Formula & Symmetry & Case & Method & Remark & Result \\
\hline
initially clean diamond(100)-(2×1) with symmetric dimers after adsorption of 15.8 F atoms per nm² & - & removal of one surface atom as CF2(g), periodic surface cell, 1.01 nm² in area & HSE06//r2SCAN+rVV10 & not checked against measurements; an upper bound; r2SCAN+rVV10's magnetism here may be an artefact & ΔE$_{rem}$ (minimum over sites found, any ligands supplied by the surface) 7.60 eV \\
the gas-phase dissociative ionization e⁻ + ZrH2Cl2 → ZrH2Cl + Cl⁺ + 2 e⁻ & - & - & ωB97M-V//ωB97X-D3(BJ) & not checked against measurements; a structure keeps a stray imaginary mode & minimum energy thermochemically required for the reaction at 0 K 18.18 eV \\
Si-N bond scission by aqueous H$_3$PO$_4$ in Si(NH$_2$)$_3$-N(SiH$_3$)$_2$ (a model cluster for Si3N4) & - & 3 additional explicit water molecules, 1 M etchant, associative mechanism & ωB97M-V/SMD//B3LYP-D4 & this method missed its lab check & electronic energy of adduct INT3 minus the sum of the electronic energies of the isolated reactants -120.4 kJ/mol; electronic energy of the fourth transition state relative to the separated reactants (Si-O forms and H transfer) -99.4 kJ/mol; ΔE(INT4, adduct) vs. separated reactants -199.2 kJ/mol; electronic energy of the fifth transition state relative to the separated reactants (2 H transfers) -118.8 kJ/mol; electronic energy of the fifth intermediate (adduct) relative to the separated reactants -149.9 kJ/mol; electronic energy of the sixth transition state relative to the separated reactants (Si-N breaks) -133.1 kJ/mol \\
amorphous SiCN:H with a hydrogen content of 39 at.% (simulation cell Si$_{36}$N$_{22}$C$_{28}$H$_{54}$) & - & reaction Si-N + H2 → Si-H + H-N of one molecule with one Si-N bond, one representative 1.78 Å bond, attacked Si coordinated by 3 N and 1 C, leaving N by 3 Si at 120° and 125° to that bond & r2SCAN+rVV10 & the glass is a bond-switching model & zero-point energy correction to the pre-reaction complex energy (relative to the free gas and the empty glass) 0.08 eV; ΔE$_{ZPE}$ for the reaction (starting from the free gas and the empty glass) 0.32 eV \\
Cu & Fm$\bar{3}$m, No. 225 & Mn_Cu + N_i defect complex, 108-site supercell, pair separation 4.05 Å, 1 common host neighbor, N coordinated by 6 Cu & r²SCAN & - & shortest N-Cu interatomic distance 1.91 angstrom \\
LaPdCd$_2$ & Cmcm, No. 63 & after r2SCAN structural relaxation, unit cell with a < c < b & r2SCAN+SOC & - & ⟨v$_F$⟩ 5.38 ×10⁵ m/s \\
cyclo[CCHCHCHCH] adsorbed on Si-terminated TaSi2(10-12) & - & - & rev-vdW-DF2 & - & d(C_ads–Si_surf), shortest 1.87 angstrom; d(C_ads–Ta_surf), shortest 2.58 angstrom; length of the longest C-C bond within the adsorbed species 1.51 angstrom; adsorbate C–H bond length 1.09 angstrom \\
gaseous HfH(iPr)3 & - & name: hydridotriisopropylhafnium & r2SCAN-D4//ωB97X-D3(BJ) & not checked against measurements; the ion is at best metastable & AEA -0.11 eV; anion VDE 0.55 eV \\
dissociation of adsorbed NHN into adsorbed NH and adsorbed N on the N/Ti-terminated (100) surface of TiN & - & - & r2SCAN+rVV10//rev-vdW-DF2 & not checked against measurements & reaction energy with each species adsorbed separately 0.43 eV \\
half-monolayer (2×1) phase of O in triply coordinated sites on Mo(110) & - & F atom (in F3S; bonded to S; F-S 1.55 Å; one of 2 alike) of reacted SF6 (split into F3S (on O) and 3 × F (on Mo)), surface coverage 0.89 nm⁻² & RPBE ΔSCF on r2SCAN+rVV10 geometries & its lab check passed, but had no case like this; other products may be lower & fluorine 1s electron binding energy below the Fermi level after calibration against a single experimental peak 687.16 eV \\
amorphous TiO2 with 4.1 OH per nm² & - & reaction Ru(PhEt)(Et-chd) → Ru(PhEt)* + Et-chd (Ru(PhEt)(Et-chd) = (1-ethyl-1,4-cyclohexadiene)(ethylbenzene)ruthenium), 1.46 nm² cell & HSE06-D3(BJ)//r2SCAN+rVV10 & r2SCAN+rVV10 missed its lab check on barriers; a higher saddle may lie on the way; a lower path may exist; its electronic state is in doubt; may be too low, as electrons probably enter the slab's coarsely sampled conduction band; one patch of a glass that a learned potential made & ΔE$_{TS}$ (vs. separated reactants) -0.12 eV \\
gaseous PtI & - & name: platinum monoiodide & ωB97X-D3(BJ) & - & d(Pt–I) 2.487 angstrom \\
CoSi2 & Fm-3m & randomly placed Si atoms on Co sites, 5.8 per 100 lattice sites, or 17% of the Co sites, atoms at rest, averaged over directions & PBEsol + Kubo-Greenwood & not checked against measurements & residual electrical resistivity 65.6 micro-ohm cm; concentration-normalised residual resistivity of the defects 11 μΩ cm per % of sites \\
near-surface B diffusion into the Si-terminated C54-TiSi$_2$(111) slab & - & axes a < b < c, 1.5 B atoms/nm², from its most stable site on the surface to that up to 2.15 Å deep & r2SCAN+rVV10 on rescaled rev-vdW-DF2 geometries & not checked against measurements; the clean surface is partly reconstructed & overall classical barrier height (ZPE excluded) 0.94 eV \\
oxidative addition Ru(CO)$_3$(g) + H$_2$O(g) → RuH(OH)(CO)$_3$(g) & - & - & ωB97M-V//ωB97X-D3(BJ) & this method missed its lab check on transition metals' reaction enthalpies & enthalpy of reaction at 298 K -122.3 kJ/mol; Gibbs free energy of the products relative to the reactants at 100 °C and 1 bar -66.4 kJ/mol; Gibbs free energy of the products relative to the reactants at 200 °C and 1 bar -51.2 kJ/mol; Gibbs free energy of the products relative to the reactants at 300 °C and 1 bar -36.3 kJ/mol; Gibbs free energy of the products relative to the reactants at 400 °C and 1 bar -21.5 kJ/mol \\
bare Co(0001) slab & - & reaction Ru(EtCp)2 → C14H17Ru* + H* (by C-H scission; Ru(EtCp)2 = bis(ethylcyclopentadienyl)ruthenium) at a full inhibitor layer of 3-hexyne (bound by hexyne → C6H9* + ½ H2; 3.4 per nm²), 1.47 nm² of surface per supercell & rev-vdW-DF2//r2SCAN+rVV10 & not checked against measurements; a higher saddle may lie on the way; an unconfirmed saddle & ΔE$_{TS}$ (vs. separated reactants) 1.46 eV; activation barrier from the adsorbed state 2.09 eV; TS energy on the inhibited surface relative to that on the uninhibited surface, each at its best site 1.84 eV \\
CaBe$_2$Ge$_2$ & P4/nmm, No. 129 & r2SCAN lattice parameters and atomic positions & r2SCAN+SOC & - & ⟨v$_F$⟩ 12.4 ×10⁵ m/s \\
WN & Pm$\bar{3}$m, No. 221 & gold interstitial defect & PBEsol on r2SCAN geometries & not checked against measurements & solution energy of Au relative to bulk Au 5.19 eV \\
Hf$_3$P$_2$ & Pnma, No. 62 & r²SCAN geometry, b < c < a setting & PBEsol + Boltzmann transport with a constant mean free path & the same calculation in r2SCAN missed its lab check & apparent charge-carrier density from the modulus of the mean Hall constant at 295 K 0.716 ×10²² cm⁻³; Hall mobility at 295 K normalized to a 1 nm mean free path 3.20 cm2/V·s \\
gas-phase DEA reaction TaH$_2$Cl$_3$ + e⁻ → TaH$_2$Cl$_2$⁻ + Cl & - & - & ωB97M-V//ωB97X-D3(BJ) & not checked against measurements & minimum energy thermochemically required for the reaction at 0 K 2.64 eV \\
atomic nitrogen overlayer on the Ni/Si-terminated (010) surface of NiSi (b < a < c setting) & - & slab area 1.16 × 10⁻¹⁴ cm² per cell & rev-vdW-DF2 & the surface itself rearranges; lies above a mixture of thinner and denser layers in rev-vdW-DF2 & WF at 14.7 per nm² 5.52 eV; mean Bader charge per adsorbate at 14.7 per nm² -1.84 e \\
bare TiN(100) versus amorphous Si3N4 with 4.3 NH2 and 4.3 NH per nm² & - & initial uptake of RuO4 after the inhibitor pivalic acid (100 Pa; a layer with a one-molecule gap in each cell wherever it stays), precursor at 10 Pa & transition-state theory on r2SCAN+rVV10 (no better than guessing on published processes) & this method missed its lab check on sticking probabilities; first steps on ideal surfaces, not a film's selectivity; one patch of a glass that a learned potential made; the slab has a lower form; this approach missed its lab check on selectivity; uptake on Si3N4 is rough; uptake on TiN(100) is rough & log₁₀(r(TiN(100))/r(Si$_3$N$_4$)), T = 150 °C 9.9; log₁₀(r(TiN(100))/r(Si$_3$N$_4$)), T = 250 °C 8.7; log₁₀(r(TiN(100))/r(Si$_3$N$_4$)), T = 350 °C 7.9 \\
polar o-phase (Pca21) HfO$_2$ (111) film with 5 layers of metal ions and vacuum on both sides & - & polar c axis, coverage of 6 H$_2$O per 45 Å² on each face & r2SCAN+rVV10 & not checked against measurements & interlayer separation Δz between cation planes 1 and 2 (plane 1 at the positive polar surface) 2.965 angstrom; interlayer separation Δz between cation planes 2 and 3 (plane 1 at the positive polar surface) 2.962 angstrom; interlayer separation Δz between cation planes 3 and 4 (plane 1 at the positive polar surface) 2.959 angstrom; interlayer separation Δz between cation planes 4 and 5 (plane 1 at the positive polar surface) 2.950 angstrom \\
reactant complex of the gas-phase reaction MoO2Br2 + Si(OCH3)(OSiH3)3 → MoO2(OSi(OSiH3)3)Br + CH3Br & - & singlet; second reactant: a molecular model of a methoxy group; surface modeled: silica & ωB97X-D3(BJ) & - & C-Br internuclear distance for the bond formed in going from reactants to products 3.42 angstrom; C–Br Mayer BO (bond made in the reaction) 0.00 \\
V_O near the SiO$_2$/Si(001) interface & - & layer: amorphous SiO$_2$, distance from interface 2: 0.6 Å, bonded atoms: 2 Si & HISS & one site in one model; one charge is only metastable; the same calculation in HSE06 missed its lab check & +2/+1 trap level above the silicon valence band edge -0.07 eV; +2/0 trap level above the silicon valence band edge -0.72 eV; +1/0 trap level above the silicon valence band edge -1.37 eV \\
hydroxylated wurtzite ZnO(0001), with 5.6 bridging OH per nm² & - & surface O atom (bonded to Zn, and to Si of the adsorbate; 0.1 Å above the adsorbate-free surface's top heavy atom) beside the adsorbed product of the step O-H* + SiMe3(NMe2) → O-SiMe3* + HNMe2, coverage 0.92 per nm² & r2SCAN ΔSCF on r2SCAN+rVV10 geometries & its lab check passed, but had no case like this; the slab has an unscreened polarization field; the product may have lower forms & relaxation contribution to the O 1s chemical shift with respect to the substrate peak 0.53 eV \\
Si$_2$N$_2$O & Cmc2$_1$, No. 36 & vacancy–oxygen defect pair ($\mathrm{V_{N}}$–$\mathrm{O_{N}}$), charge +1, spin 1/2, about C1 symmetry, nucleus: Si with 1 O at 1.62 Å and 2 N at 1.71 to 1.73 Å, 3.31 Å from the atom with the most spin & HSE & this charge is never the stable one; the isotropic part lacks core polarization & isotropic hyperfine constant a(²⁹Si) -240 MHz; axial component b of the ²⁹Si hyperfine tensor (A∥ = a + 2b) -18.7 MHz \\
gas-phase EI fragmentation pathway BH$_2$Br + e⁻ → BHBr + H⁺ + 2e⁻ & - & - & PBE0-D3(BJ)//ωB97X-D3(BJ) & not checked against measurements & minimum energy thermochemically required for the reaction at 0 K 17.90 eV \\
coincidence interface of NiAl(110) with Ta-terminated WC-type TaN(0001) & - & 13:20 heterointerface supercell, azimuthal angle 16.1°, misfit strain of 1.5% and -0.6% accommodated in TaN & RPBE & not checked against measurements; an idealized interface & work of separation for cleavage within the NiAl, with its interfacial layer left attached 2.52 J m⁻² \\
amorphous Al2O3 with 7.2 OH per nm² & - & reaction O-H* + GeCl4 → O-GeCl3* + HCl, 1.11 nm² cell & r2SCAN+rVV10 & this method missed its lab check on barriers; includes a surface proton's move; one patch of a glass that a learned potential made; the slab has a lower form & activation barrier from the adsorbed state 0.25 eV \\
wurtzite-type Al$_{0.83}$Sc$_{0.17}$N with gallium substituted on 16.7% of the cation sites & - & zero stress, single Al$_{32}$Sc$_8$Ga$_8$N$_{48}$ SQS, lowest-energy unconstrained switching path found, 48 f.u. reversed & r²SCAN & not checked against measurements & switching barrier E$_b$ 76.8 meV per formula unit \\
wurtzite GaN co-doped with Ca (16.7% of cation sites) and Ge (16.7% of cation sites) & - & stress-free, single Ga$_{32}$Ca$_8$Ge$_8$N$_{48}$ special quasirandom structure, collective polarization reversal through the hexagonal-BN-like intermediate & LDA & not checked against measurements & switching barrier E$_b$ 366.5 meV per formula unit; energy difference between the reversed and initial states at fixed dopant positions -2.0 meV per formula unit; spontaneous polarisation along c, taken as half the switched charge 127.6 μC/cm2 \\